Simulation summary

(10-10)-oriented Al3In2ScN6 surface (space group #157), 14.8 Å film | PBEsol | ionization potential: 5.42 eV
ZrS2 (space group #186), 2D sheet, 2 layers | PBE+D3(BJ) | average nearest-neighbour interatomic distance: 2.560 Å | vertical distance between the top and bottom atoms: 8.739 Å | mean spacing of neighbouring layers: 5.820 Å
AlAs, (110)-cut slab, about 14 Å thick | HSE06 | electron affinity: 4.25 eV
MgVF5 (space group C2/c) | LDA | largest on-site spin moment: 1.713 μ_B
ordered Na1.25Li0.75O (space group #215) | PBEsol (remark: doubtful: the cell and its end members may not have kept one structure) | mixing energy relative to Li2O and Na2O in the Fm-3m structure: 102.0 meV/atom
(11-20)-oriented CuNaAs surface (space group #194), 8.1 Å film | PBE | surface energy per unit area: 0.74 J m⁻²
IrSi2 (space group #225), neutral interstitial N atom (N_i), 48-atom cell | r2SCAN | density of states N(E) averaged over approximately EF ± 0.4 eV: 0.318 states/eV per atom
PbSiGe2 (space group #115), Ga incorporated on the Pb sublattice (GaPb), 25% Ga | r²SCAN+rVV10 | density of states N(E) averaged over approximately EF ± 0.4 eV: 0.197 states/eV per atom